When Ti5Nb (Amm2) is calculated with DFT (PBEsol), the formation energy is 0.05 eV/atom.